Simulation summary

| formula | system | functional | remark | Arrhenius activation energy for reaction from the adsorbed state (250 °C) [eV] | log10 of the forward rate constant from the adsorbed state (s⁻¹) at 250 °C |
|---|---|---|---|---|---|
| a-SiO2 (4.1 OH/nm²) | reaction O-H* + InCp → O-In* + CpH (InCp = (cyclopentadienyl)indium), supercell area 1.45 nm², p_gas = 10 Pa | transition-state theory on ωB97M-V//r2SCAN+rVV10 | r2SCAN+rVV10 missed its lab check on sticking probabilities; one patch of a glass that a learned potential made; the adsorbed and transition states count from slightly different forms of the surface; the slab has a lower form | 0.90 | 4.2 |